- SrCaTi4O10 (P1): hybrid DFT (HSE06) calculated minimum direct band gap 4.760 eV